Task: estimate the HSE06 result for a Cu-for-Zn substitution paired with a vacancy on the O sublattice (Cu_Zn–V_O) in zincite (zinc monoxide) (charge +2, spin 1/2, about Cs symmetry, nucleus: Zn with 4 O at 1.96 to 2.02 Å, 3.09 Å from the atom with the most spin, mean of 2 alike).
Answer: CQ(⁶⁷Zn) 6.80 MHz, ηQ 0.29, net unpaired spin inside the atomic Voronoi polyhedron 0.001 electrons and d contribution to the site's PAW-sphere spin magnetisation 0.001 electrons